First-principles data

gaseous cyclo[C(CHCHO)CHCHCHCH], 10 Pa in a N2 background of 100 Pa / unimolecular rate theory on ωB97M(2)//PBE0-D3(BJ) (remark: the same calculation in ωB97M-V missed its lab check on main-group rates; faster routes may be missing) / log10 of an upper bound on the total one-step unimolecular decomposition rate in s⁻¹ (100 °C): -26.7 / log10 of an upper bound on the total one-step unimolecular decomposition rate in s⁻¹ (200 °C): -17.5 / log10 of an upper bound on the total one-step unimolecular decomposition rate in s⁻¹ (300 °C): -11.4 / log10 of an upper bound on the total one-step unimolecular decomposition rate in s⁻¹ (400 °C): -7.2 / temperature at which an upper bound on the total one-step unimolecular decomposition rate reaches 0.01 s⁻¹: 585 °C
gaseous RuH2(PF3)4, 10 Pa in a N2 background of 100 Pa / unimolecular rate theory on PBE0-D3(BJ) (remark: the same calculation in ωB97M-V missed its lab check on main-group rates) / log10 of an upper bound on the total one-step unimolecular decomposition rate in s⁻¹ (200 °C): -0.5 / log10 of an upper bound on the total one-step unimolecular decomposition rate in s⁻¹ (300 °C): 2.6